{"compound": "SiO2 on pseudomorphic Si0.75Ge0.25(001) with the in-plane lattice constant of Si", "system": "Si dangling bond (backed by two Si and one Ge, a model of the Pb1 centre) near the interface, 1.0 Å into the Si0.75Ge0.25 from interface 1, total charge 0, reaction: Si-H → bare Si + H on a nearby anion", "method": "HISS", "remark": "one path at one site in one model; the same calculation in HSE06 missed its lab check", "energy barrier from the initial state to the transition state [eV]": 2.91, "Ea,rev [eV]": 0.25, "ΔE = E_final − E_initial [eV]": 2.66}
{"compound": "regular Si-N bond in the near-interface region between nitrided SiO2 and the polar faces of 4H-SiC", "system": "0.3 Å into the amorphous SiO2 from interface 1, the Si face, (0001), of 4H-SiC against nitrided SiO2, total charge 0, reaction: Si-N + HF → Si-F + H-N", "method": "HISS", "remark": "one path at one site in one model; an end point may not be fully relaxed; more than one step, with one saddle converged; the path dips below its start; not checked against measurements", "energy barrier from the initial state to the transition state [eV]": 1.40}